Computed values

SiO2 on the polar faces of GaN, O vacancy with added 2 F (charge 0; 0.9 Å into the amorphous SiO2 from the interface at the Ga face (0001) of GaN; nearest its centre are F at 1.1 Å, F at 1.5 Å and Si at 2.0 Å) in a stack | PBEsol on HSE06 geometries (remark: atoms' shifts narrowly missed their lab check; one small model of the interface) | initial-state N 1s binding energy shift due to the defect, for a single atom 3.1 Å from the defect centre -0.16 eV | defect-induced initial-state Ga 2p binding-energy shift for one atom 3.2 Å from the defect center (lower-valued of 2 site types at that distance) 0.02 eV | defect-induced Ga 2p XPS binding energy shift in the initial-state approximation for the one atom of the higher-valued of 2 types located 3.2 Å from the center of the defect 0.23 eV | initial-state O 1s binding energy shift due to the defect, for a single atom 3.2 Å from the defect centre 0.03 eV | initial-state O 1s binding energy shift due to the defect, for a single atom 3.3 Å from the defect centre 0.03 eV | initial-state N 1s binding energy shift due to the defect, for a single atom 3.4 Å from the defect centre 0.07 eV